DFT results

crystal  case  functional  remark  binding energy per atom relative to isolated adatoms (positive = bound) [eV]  detachment energy of one atom to an isolated adatom [eV]
2-atom rhodium cluster on the α-cristobalite SiO2(101) surface functionalized with 4.9 Si-CH3 groups/nm²  most favorable adsorption geometry found, cluster unreacted with the surface  HSE06+D3(BJ)//r2SCAN+rVV10  the same calculation in r2SCAN+rVV10 missed its lab check; an atom lies within the surface; rests on an intact structure that is metastable against reacting with the surface  0.24  0.47